Compound & Case & Functional & Substitution energy [eV] \\
\hline
sphalerite zinc telluride & Zr dopant on a Zn site, substitution level 1/16 & hybrid DFT (HSE06) & 1.14 \\